Computed values

| Crystal | Functional | Remark | Valence offset (film less substrate) [eV] | Conduction offset (film less substrate) [eV] |
|---|---|---|---|---|
| GaP(110) grown on MgNb2O6(100) | r2SCAN+rVV10 with HSE06 band edges | - | 2.31 | -0.661 |
| CdZnTe2(100) [zincblende (110)] grown on Ca4Bi2O(001) | r2SCAN+rVV10 with HSE06 band edges | - | -1.07 | -0.465 |
| PdS(001) grown on Ge(100) | r2SCAN+rVV10 with HSE06 band edges | - | -0.919 | -0.709 |
| ZnGa2O4(111) grown on Al4C3(0001) | r2SCAN+rVV10 with HSE06 band edges | - | -2.04 | 0.239 |
| Fm-3m BaF2(111) on P63/mmc SrCuAs(0001) | r2SCAN+rVV10 with HSE06 band edges | - | -8.14 | 0.175 |
| I-42d AgAlTe2(101) on P63/mmc SrAgP(0001) | r2SCAN+rVV10 with HSE06 band edges | - | -1.97 | -0.954 |
| Y6WO12(10-11) grown on CuGaS2(110) | r2SCAN+rVV10 with HSE06 band edges | - | -2.04 | 0.191 |
| SrS2(100) grown on monoclinic BiVO4(110) | r2SCAN+rVV10 with HSE06 band edges | - | 2.33 | 1.57 |
| I-42d AgGaTe2(101) on P-4m2 AlInP2(100) [zincblende (110)] | r2SCAN+rVV10 with HSE06 band edges | - | 0.779 | -0.349 |
| BaSe(100) grown on Cu2ZnSnS4(001), coincidence cell 2 | r2SCAN+rVV10 with HSE06 band edges | - | -0.960 | 0.378 |
| Ag2ZnSnS4(103) grown on CuInS2(103) | r2SCAN+rVV10 with HSE06 band edges | - | -0.341 | -0.204 |
| Sr2ZnN2(001) grown on BaO(100) | r2SCAN+rVV10 with HSE06 band edges | - | 1.40 | -0.208 |
| MgO(100) grown on ScPtSb(110), coincidence cell 3 | r2SCAN+rVV10 with HSE06 band edges | - | -3.74 | 2.17 |
| AlTaO4(010) grown on MgF2(100), coincidence cell 2 | r2SCAN+rVV10 with HSE06 band edges | - | 3.16 | -1.49 |
| CuAlSe2(110) grown on Gd2O3(110) | r2SCAN+rVV10 with HSE06 band edges | 4f levels left out | 3.09 | 0.0102 |
| RbHoO2(10-14) grown on CuGaS2(110) | r2SCAN+rVV10 with HSE06 band edges | 4f levels left out | -0.888 | 1.99 |